Computed values

CsMnN2 in Cmce by DFT-r2SCAN → density 4.73 g/cc, formation energy with respect to competing phases 38 meV/atom, cohesion energy 3.74 eV/atom, electronic density of states at the Fermi level N(EF) 0.24 per eV per atom
Ga2Hf3Ge2SiTe in I-4m2, tetragonal by r2SCAN+rVV10 → density 9.79 g/cc, cohesion energy 5.22 eV/atom, electronic density of states at the Fermi level N(EF) 0.291 per eV per atom
Ti2RuIr2GeSi in Cc, (20-1) surface by DFT-r2SCAN (remark: may be polar) → γ_surf 2.1 J m⁻²
CuSc3SiS7 in R-3, (0001) surface by DFT-r2SCAN → valence band maximum below the vacuum level 6.0 eV
Al2GeTe in I-42d, tetragonal by DFT-HSE06 → volume per atom 27 Å^3/atom
Pd8AgCs15I16Cl32 (010) surface in Cm, monoclinic by DFT-r2SCAN → γ_surf 0.2 J m⁻²
Mn2O3(SeO4) in P-3, (0001) surface by HSE06, as a correction to r2SCAN+U+rVV10 (remark: about 0.7 eV less on a face of like energy) → IP_HSE06 9.61 eV, E_vac − E_CBM (HSE06, most stable face) 6.89 eV
tetragonal FeMnAs (001) surface in P4/nmm, tetragonal, slab: large by RPBE → RPBE ΔE_ads(*H) 0.38 eV, E_ads of CO (RPBE) -0.92 eV, RPBE adsorption energy of H relative to that of CO 1.30 eV